Computed values

When MnTi4Se8(0 0 1) surface [F-43m, #216] (15.5-Å-thick slab) is calculated with PET-OMat-S (machine-learned potential), the surface formation energy is 0.18 J m-2.

When BiNiZr [Cmcm, #63] is calculated with r2SCAN+D3(BJ), the formation energy per atom is -0.42 eV atom⁻¹.

We ran v2-sregTM on a neutral Sc vacancy in Sc4MoAl3 [I4/mmm] (32-atom cell) and found that its N(E) within ~0.4 eV of EF is 0.731 states/eV per atom.

When the neutral point defect Zr_Rh (site 3 of 3) in Rh4ZrLa2Sb3 [P-4m2, #115] (30-atom supercell, referenced to the pure elements) is calculated with PET-OMat-S (machine-learned potential), the formation enthalpy is 3.07 eV.